Calculations on half-Heusler TiNiSn in F-43m with SCAN yield a lowest zone-center optical phonon frequency (negative if imaginary) of 230.0 1/cm.